crystal	case	method	remark	result
elementary step CH3C(C)CH* + * → CH3CC* + CH* on Al-terminated Al3Ti(110)	-	harmonic transition-state theory on rev-vdW-DF2	this method missed its lab check on barriers	base-10 logarithm of the forward reaction rate constant in s⁻¹ at 200 °C -1.8; base-10 logarithm of the forward reaction rate constant in s⁻¹ at 300 °C 0.7; base-10 logarithm of the forward reaction rate constant in s⁻¹ at 400 °C 2.5; log10 of the reverse rate constant in s⁻¹ at 300 °C, per site at unit coverages 5.4
the reaction HI* → H* + I* on Si-terminated hexagonal MoSi2(10-11)	-	harmonic transition-state theory on optB88-vdW//rev-vdW-DF2	the same calculation in rev-vdW-DF2 missed its lab check on barriers	base-10 logarithm of the forward reaction rate constant in s⁻¹ at 200 °C 11.8; base-10 logarithm of the forward reaction rate constant in s⁻¹ at 300 °C 11.8; base-10 logarithm of the forward reaction rate constant in s⁻¹ at 400 °C 11.8; log10 of the reactive sticking coefficient at 300 °C -0.2
dissociation of adsorbed SiH2(CH3)2 into adsorbed SiH(CH3)2 and H on Mo(110)	-	harmonic transition-state theory on r²SCAN+rVV10//rev-vdW-DF2	the same calculation in rev-vdW-DF2 missed its lab check on barriers; it probably has a faster way to split	base-10 logarithm of the forward reaction rate constant in s⁻¹ at 200 °C 12.7; base-10 logarithm of the forward reaction rate constant in s⁻¹ at 300 °C 12.7; base-10 logarithm of the forward reaction rate constant in s⁻¹ at 400 °C 12.7; log10 of the reverse rate constant in s⁻¹ at 300 °C, per site at unit coverages 10.1; log10 of the reactive sticking coefficient at 300 °C 0.0
reaction Rh(Cp)* + O* → Rh(cyclo[CCHCHCHCH])* + OH* on Rh(111)	-	harmonic transition-state theory on RPBE//rev-vdW-DF2	-	log10 of the forward reaction rate per site in s⁻¹ at unit coverages and 200 °C -5.8; log10 of the forward reaction rate per site in s⁻¹ at unit coverages and 300 °C -2.6; log10 of the forward reaction rate per site in s⁻¹ at unit coverages and 400 °C -0.3; log10 of the reverse rate constant in s⁻¹ at 300 °C, per site at unit coverages 6.1
the reaction Ta(N(CH3)2)2(NH3)* → Ta(N(CH3)2)2* + NH3* on N-terminated ε-TaN(10-11)	-	harmonic transition-state theory on rev-vdW-DF2	this method missed its lab check on barriers	base-10 logarithm of the forward reaction rate constant in s⁻¹ at 200 °C 6.8; base-10 logarithm of the forward reaction rate constant in s⁻¹ at 300 °C 8.1; base-10 logarithm of the forward reaction rate constant in s⁻¹ at 400 °C 9.1; log10 of the reverse rate constant in s⁻¹ at 300 °C, per site at unit coverages 2.1
the reaction CH2CH* → CH2* + CH* on Si-terminated Mo3Si(110)	-	harmonic transition-state theory on optB88-vdW//rev-vdW-DF2	the same calculation in rev-vdW-DF2 missed its lab check on barriers	base-10 logarithm of the forward reaction rate constant in s⁻¹ at 200 °C 0.6; base-10 logarithm of the forward reaction rate constant in s⁻¹ at 300 °C 2.7; base-10 logarithm of the forward reaction rate constant in s⁻¹ at 400 °C 4.3; log10 of the reverse rate constant in s⁻¹ at 300 °C, per site at unit coverages 5.4
decomposition step of surface-bound cyclic CH2CH2CHCHCH2CHCHCH to cyclic CCH2CH2CHCHCHCH2CH plus adsorbed H on Al/Ir-terminated IrAl(110)	-	harmonic transition-state theory on optB88-vdW//rev-vdW-DF2	the same calculation in rev-vdW-DF2 missed its lab check on barriers	base-10 logarithm of the forward reaction rate constant in s⁻¹ at 200 °C 8.4; base-10 logarithm of the forward reaction rate constant in s⁻¹ at 300 °C 9.2; base-10 logarithm of the forward reaction rate constant in s⁻¹ at 400 °C 9.7; log10 of the reverse rate constant in s⁻¹ at 300 °C, per site at unit coverages 6.1
the reaction Ru(dmbd)(CO)3* → Ru(CH3C(CH)C(CH2)CH3)(CO)3* + H* on Ru/Si-terminated CsCl-type RuSi(110)	dmbd: 2,3-dimethylbutadiene	harmonic transition-state theory on r²SCAN+rVV10//rev-vdW-DF2	the same calculation in rev-vdW-DF2 missed its lab check on barriers; the barrier may be too low, as DFT didn't follow the whole path	base-10 logarithm of the forward reaction rate constant in s⁻¹ at 200 °C 2.6; base-10 logarithm of the forward reaction rate constant in s⁻¹ at 300 °C 4.4; base-10 logarithm of the forward reaction rate constant in s⁻¹ at 400 °C 5.7; log10 of the reverse rate constant in s⁻¹ at 300 °C, per site at unit coverages -4.2; log10 of the reactive sticking coefficient at 300 °C -4.7
Al(CH3)F* fragmentation step giving AlF* + CH3* on a RhAl(110) slab with an Al/Rh mixed termination	-	harmonic transition-state theory on optB88-vdW//rev-vdW-DF2	the same calculation in rev-vdW-DF2 missed its lab check on barriers	base-10 logarithm of the forward reaction rate constant in s⁻¹ at 200 °C 4.7; base-10 logarithm of the forward reaction rate constant in s⁻¹ at 300 °C 6.1; base-10 logarithm of the forward reaction rate constant in s⁻¹ at 400 °C 7.1; log10 of the reverse rate constant in s⁻¹ at 300 °C, per site at unit coverages 9.0
dissociation of adsorbed CH3NCH2 into adsorbed CH3NCH and H on Cu(111)	-	harmonic transition-state theory on rev-vdW-DF2	this method missed its lab check on barriers	base-10 logarithm of the forward reaction rate constant in s⁻¹ at 200 °C 2.8; base-10 logarithm of the forward reaction rate constant in s⁻¹ at 300 °C 4.5; base-10 logarithm of the forward reaction rate constant in s⁻¹ at 400 °C 5.7; log10 of the reverse rate constant in s⁻¹ at 300 °C, per site at unit coverages 6.9; log10 of the reactive sticking coefficient at 300 °C -5.7
CHNH* ⟶ CNH* + H* at the Ni-terminated (100) facet of δ-phase Ni2Si (lattice constants b < a < c)	-	harmonic transition-state theory on r²SCAN+rVV10//rev-vdW-DF2	the same calculation in rev-vdW-DF2 missed its lab check on barriers	base-10 logarithm of the forward reaction rate constant in s⁻¹ at 200 °C 4.5; base-10 logarithm of the forward reaction rate constant in s⁻¹ at 300 °C 6.2; base-10 logarithm of the forward reaction rate constant in s⁻¹ at 400 °C 7.5; log10 of the reverse rate constant in s⁻¹ at 300 °C, per site at unit coverages 6.6
reaction Co(iPr-amd)2* → Co(iPr-amd)* + iPr-amd* on Co(0001)	iPr-amd: N,N'-diisopropylacetamidinate	harmonic transition-state theory on RPBE//rev-vdW-DF2	may be bound too weakly, as this method favours another spin; DFT didn't follow the whole path; the reactant is unbound in this method, so this means little	base-10 logarithm of the forward reaction rate constant in s⁻¹ at 200 °C 1.7; base-10 logarithm of the forward reaction rate constant in s⁻¹ at 300 °C 3.6; base-10 logarithm of the forward reaction rate constant in s⁻¹ at 400 °C 4.9
dissociation of adsorbed OBO into adsorbed BO and O on Ir(211)	-	harmonic transition-state theory on rev-vdW-DF2	this method missed its lab check on barriers; the barrier may be too low, as DFT didn't follow the whole path	base-10 logarithm of the forward reaction rate constant in s⁻¹ at 200 °C 1.1; base-10 logarithm of the forward reaction rate constant in s⁻¹ at 300 °C 3.1; base-10 logarithm of the forward reaction rate constant in s⁻¹ at 400 °C 4.4; log10 of the reverse rate constant in s⁻¹ at 300 °C, per site at unit coverages 5.3
carbon-depositing step CH2C* → CH2* + C* on silicon-terminated Mo5Si3(110)	-	harmonic transition-state theory on RPBE//rev-vdW-DF2	the barrier may be too low, as DFT didn't follow the whole path	base-10 logarithm of the forward reaction rate constant in s⁻¹ at 200 °C -5.6; base-10 logarithm of the forward reaction rate constant in s⁻¹ at 300 °C -2.3; base-10 logarithm of the forward reaction rate constant in s⁻¹ at 400 °C -0.1; log10 of the reverse rate constant in s⁻¹ at 300 °C, per site at unit coverages 4.2
scission of AlClI2* into AlClI* and I* on γ-TiAl(110) terminated by Al	-	harmonic transition-state theory on rev-vdW-DF2	this method missed its lab check on barriers; no saddle was found on the path	base-10 logarithm of the forward reaction rate constant in s⁻¹ at 200 °C 12.7; base-10 logarithm of the forward reaction rate constant in s⁻¹ at 300 °C 12.9; base-10 logarithm of the forward reaction rate constant in s⁻¹ at 400 °C 13.0; log10 of the reverse rate constant in s⁻¹ at 300 °C, per site at unit coverages 12.6; log10 of the reactive sticking coefficient at 300 °C 0.0
the reaction Ru(dmbd)(CO)2* → Ru(CO)2* + dmbd* on Ru(0001)	dmbd: 2,3-dimethylbutadiene	harmonic transition-state theory on RPBE//rev-vdW-DF2	an earlier saddle may be higher; only an estimate, as no saddle converged	base-10 logarithm of the forward reaction rate constant in s⁻¹ at 200 °C 0.5; base-10 logarithm of the forward reaction rate constant in s⁻¹ at 300 °C 2.9; base-10 logarithm of the forward reaction rate constant in s⁻¹ at 400 °C 4.7; log10 of the reverse rate constant in s⁻¹ at 300 °C, per site at unit coverages 5.8
Ti(NH3)I4* fragmentation step giving TiI4* + NH3* on a TiN(100) slab with an N/Ti mixed termination	-	harmonic transition-state theory on optB88-vdW//rev-vdW-DF2	the same calculation in rev-vdW-DF2 missed its lab check on barriers; no saddle, and the path may rise further	base-10 logarithm of the forward reaction rate constant in s⁻¹ at 200 °C -4.5; base-10 logarithm of the forward reaction rate constant in s⁻¹ at 300 °C -1.1; base-10 logarithm of the forward reaction rate constant in s⁻¹ at 400 °C 1.3
reaction of adsorbed PtF2 with adsorbed H to give adsorbed PtF and HF on silicon-terminated PtSi(011) (lattice constants b < a < c)	-	harmonic transition-state theory on RPBE//rev-vdW-DF2	a lower minimum lies just before the saddle; only an estimate, as no saddle converged; further bonds break past the saddle	log10 of the forward reaction rate per site in s⁻¹ at unit coverages and 200 °C 3.2; log10 of the forward reaction rate per site in s⁻¹ at unit coverages and 300 °C 4.9; log10 of the forward reaction rate per site in s⁻¹ at unit coverages and 400 °C 6.1
elementary step Mo(HBr)(NH2)Br3* → Mo(NH2)Br3* + HBr* on the Mo/N termination of β-Mo2N(001)	-	harmonic transition-state theory on rev-vdW-DF2	this method missed its lab check on barriers	base-10 logarithm of the forward reaction rate constant in s⁻¹ at 200 °C 11.2; base-10 logarithm of the forward reaction rate constant in s⁻¹ at 300 °C 11.6; base-10 logarithm of the forward reaction rate constant in s⁻¹ at 400 °C 11.9; log10 of the reverse rate constant in s⁻¹ at 300 °C, per site at unit coverages 9.9
reaction Ti(CH3)Cl3* + Si* → Ti(CH3)Cl2* + SiCl* on Si-terminated C54-TiSi2(111)	-	harmonic transition-state theory on optB88-vdW//rev-vdW-DF2	the same calculation in rev-vdW-DF2 missed its lab check on barriers; the surface itself rearranges; the barrier may be too low, as DFT didn't follow the whole path	log10 of the forward reaction rate per site in s⁻¹ at unit coverages and 200 °C 6.3; log10 of the forward reaction rate per site in s⁻¹ at unit coverages and 300 °C 7.4; log10 of the forward reaction rate per site in s⁻¹ at unit coverages and 400 °C 8.1
the reaction CH2NH* → CH2N* + H* on Si-terminated NiSi2(111)	-	harmonic transition-state theory on RPBE//rev-vdW-DF2	-	base-10 logarithm of the forward reaction rate constant in s⁻¹ at 200 °C 1.4; base-10 logarithm of the forward reaction rate constant in s⁻¹ at 300 °C 3.4; base-10 logarithm of the forward reaction rate constant in s⁻¹ at 400 °C 4.8; log10 of the reverse rate constant in s⁻¹ at 300 °C, per site at unit coverages 2.6; log10 of the reactive sticking coefficient at 300 °C -7.6
reaction Sc(Me-amd)* + H* → Sc* + HMe-amd* on Sc/Si-terminated ScSi(010) (axes c < a < b)	HMe-amd: N,N'-dimethylacetamidine, Me-amd: N,N'-dimethylacetamidinate	harmonic transition-state theory on r²SCAN+rVV10//rev-vdW-DF2	the same calculation in rev-vdW-DF2 missed its lab check on barriers; the program warned about an electronic state	log10 of the forward reaction rate per site in s⁻¹ at unit coverages and 200 °C -17.1; log10 of the forward reaction rate per site in s⁻¹ at unit coverages and 300 °C -11.6; log10 of the forward reaction rate per site in s⁻¹ at unit coverages and 400 °C -7.8; log10 of the reverse rate constant in s⁻¹ at 300 °C, per site at unit coverages 11.1
SiHN(CH3)2* dissociation into N(CH3)2* and SiH* on W(110)	-	harmonic transition-state theory on optB88-vdW//rev-vdW-DF2	the same calculation in rev-vdW-DF2 missed its lab check on barriers	base-10 logarithm of the forward reaction rate constant in s⁻¹ at 200 °C 11.0; base-10 logarithm of the forward reaction rate constant in s⁻¹ at 300 °C 11.5; base-10 logarithm of the forward reaction rate constant in s⁻¹ at 400 °C 11.8; log10 of the reverse rate constant in s⁻¹ at 300 °C, per site at unit coverages 6.8
decomposition of chemisorbed or physisorbed CH2CHCH2 to surface-bound CH2CHCH and H on Co/Si-terminated CoSi(100)	-	harmonic transition-state theory on optB88-vdW//rev-vdW-DF2	the same calculation in rev-vdW-DF2 missed its lab check on barriers; the barrier may be too low, as DFT didn't follow the whole path	base-10 logarithm of the forward reaction rate constant in s⁻¹ at 200 °C 1.8; base-10 logarithm of the forward reaction rate constant in s⁻¹ at 300 °C 4.0; base-10 logarithm of the forward reaction rate constant in s⁻¹ at 400 °C 5.5; log10 of the reverse rate constant in s⁻¹ at 300 °C, per site at unit coverages 8.0
the reaction chain-C6* → 2 CCC* on Si-terminated CoSi2(111)	chain-C6: a chain of bare carbon atoms	harmonic transition-state theory on r²SCAN+rVV10//rev-vdW-DF2	the same calculation in rev-vdW-DF2 missed its lab check on barriers; the surface itself rearranges; a much lower path may exist	base-10 logarithm of the forward reaction rate constant in s⁻¹ at 200 °C -9.3; base-10 logarithm of the forward reaction rate constant in s⁻¹ at 300 °C -5.2; base-10 logarithm of the forward reaction rate constant in s⁻¹ at 400 °C -2.3; log10 of the reverse rate constant in s⁻¹ at 300 °C, per site at unit coverages 5.3
H abstraction from adsorbed AlH2(N(CH3)3), giving AlH(N(CH3)3)* + H*, on Al/Sc-terminated Al3Sc(111)	-	harmonic transition-state theory on rev-vdW-DF2	this method missed its lab check on barriers	base-10 logarithm of the forward reaction rate constant in s⁻¹ at 200 °C 9.3; base-10 logarithm of the forward reaction rate constant in s⁻¹ at 300 °C 10.0; base-10 logarithm of the forward reaction rate constant in s⁻¹ at 400 °C 10.4; log10 of the reverse rate constant in s⁻¹ at 300 °C, per site at unit coverages 9.7
SiCl2CH3(ads) → CH3(ads) + SiCl2(ads) on RhSi(011) with Si termination, MnP structure type, axes b < a < c	-	harmonic transition-state theory on optB88-vdW//rev-vdW-DF2	the same calculation in rev-vdW-DF2 missed its lab check on barriers	base-10 logarithm of the forward reaction rate constant in s⁻¹ at 200 °C 2.9; base-10 logarithm of the forward reaction rate constant in s⁻¹ at 300 °C 4.6; base-10 logarithm of the forward reaction rate constant in s⁻¹ at 400 °C 5.8; log10 of the reverse rate constant in s⁻¹ at 300 °C, per site at unit coverages -0.2
elementary step SiH2N(CH3)2* → N(CH3)2* + SiH2* over silicon-terminated ZrSi2(021) indexed with c < a < b	-	harmonic transition-state theory on r²SCAN+rVV10//rev-vdW-DF2	the same calculation in rev-vdW-DF2 missed its lab check on barriers	base-10 logarithm of the forward reaction rate constant in s⁻¹ at 200 °C 6.2; base-10 logarithm of the forward reaction rate constant in s⁻¹ at 300 °C 7.1; base-10 logarithm of the forward reaction rate constant in s⁻¹ at 400 °C 7.8; log10 of the reverse rate constant in s⁻¹ at 300 °C, per site at unit coverages 2.2
the reaction SiH3CH2CHCH2* → CH2CHCH2* + SiH3* on Ni/Si-terminated NiSi(111)	-	harmonic transition-state theory on r²SCAN+rVV10//rev-vdW-DF2	the same calculation in rev-vdW-DF2 missed its lab check on barriers; a much lower path may exist	base-10 logarithm of the forward reaction rate constant in s⁻¹ at 200 °C -4.0; base-10 logarithm of the forward reaction rate constant in s⁻¹ at 300 °C -0.9; base-10 logarithm of the forward reaction rate constant in s⁻¹ at 400 °C 1.3; log10 of the reverse rate constant in s⁻¹ at 300 °C, per site at unit coverages -11.4; log10 of the reactive sticking coefficient at 300 °C -2.7
the reaction Ta(C2H5)F4* → TaF4* + C2H5* on Al-terminated Al3Ta(110)	-	harmonic transition-state theory on optB88-vdW//rev-vdW-DF2	the same calculation in rev-vdW-DF2 missed its lab check on barriers; the saddle has no imaginary mode on a rigid slab; the saddle is mainly another motion than the bond's breaking	base-10 logarithm of the forward reaction rate constant in s⁻¹ at 200 °C 8.5; base-10 logarithm of the forward reaction rate constant in s⁻¹ at 300 °C 9.3; base-10 logarithm of the forward reaction rate constant in s⁻¹ at 400 °C 9.8; log10 of the reverse rate constant in s⁻¹ at 300 °C, per site at unit coverages 7.1
SiF2N(CH3)2* → N(CH3)2* + SiF2* on Si-terminated tetragonal WSi2(112)	-	harmonic transition-state theory on RPBE//rev-vdW-DF2	-	base-10 logarithm of the forward reaction rate constant in s⁻¹ at 200 °C 7.7; base-10 logarithm of the forward reaction rate constant in s⁻¹ at 300 °C 8.6; base-10 logarithm of the forward reaction rate constant in s⁻¹ at 400 °C 9.3; log10 of the reverse rate constant in s⁻¹ at 300 °C, per site at unit coverages 7.5
reaction Cu(hfac)* → Cu(CF3C(O)CC(CF3)O)* + H* on Al-terminated θ-CuAl2(001)	hfac: hexafluoroacetylacetonate	harmonic transition-state theory on rev-vdW-DF2	this method missed its lab check on barriers; the barrier may be too low, as DFT didn't follow the whole path	base-10 logarithm of the forward reaction rate constant in s⁻¹ at 200 °C -7.6; base-10 logarithm of the forward reaction rate constant in s⁻¹ at 300 °C -3.8; base-10 logarithm of the forward reaction rate constant in s⁻¹ at 400 °C -1.2; log10 of the reverse rate constant in s⁻¹ at 300 °C, per site at unit coverages 3.2